Computed values

We ran PW91 on a sheet of Mg3BrCl5 (remark: doubtful: the cell and its end members may not have kept one structure) and found that its energy of mixing from MgCl2 and MgBr2 as such sheets is 2.155 meV/atom.